Formula; System; Method; Remark; Ir 4f7/2 binding energy (referenced to the Fermi level, calibrated to one measured line) [eV]; XPS chemical shift of Ir 4f7/2 from the substrate component [eV]
bare Ir(111); "surface Ir atom (bonded to H and 9 Ir; level with the adsorbate-free surface's top heavy atom; one of 4 alike) beside reacted SiH3(NEt2) (split into C4H10NSi (on Ir) and 3 × H (on Ir)), coverage 0.98 per nm²"; RPBE ΔSCF on r2SCAN+rVV10 geometries; "its lab check passed, but had no case like this; other products may be lower"; 60.37; -0.44